Simulation summary

Task: estimate the v2-sregTM result for neutral antisite Y on the Au sublattice (Y_{Au}) in AuRh₃Y₂ (R3̄m) (24-atom host supercell).
Answer: density of states within about 0.4 eV of the Fermi level 0.772 states/eV per atom

Q: What does HSE give for Ag3AsS4 (Pmn21)?
A: The calculated gap between filled and empty levels is 1.564 eV.